Calculated properties

* cubic manganese selenide (Mn<sub>3</sub>Se<sub>4</sub>) (No. 227): PET-OMat-S (machine-learned potential) G<sub>H</sub> 15.30 GPa, isotropic Young's modulus in the Voigt–Reuss–Hill (VRH) scheme 42.53 GPa, elastic stiffness c11 72.21 GPa, elastic stiffness c12 60.33 GPa, elastic stiffness c44 28.23 GPa, polycrystalline Poisson's ratio ν (Hill average) 0.390
* tetragonal Cr-Pt-Au compound CrPt<sub>9</sub>Au<sub>2</sub> (No. 123), on the lattice of CrPt9Cu2: GGA-PBEsol theoretical electronic band gap 0.00 eV